Calculated properties

Ac2HfN2S2 (space group I4/mmm), -1.5% uniaxial strain along [001] by MN15-L -> mh* (harmonic average over directions) 0.391 m₀
InPTe (space group C2/m, monoclinic) by r2SCAN meta-GGA (remark: doubtful: it includes the strain energy of another functional's geometry) -> enthalpy of formation -0.13 eV/atom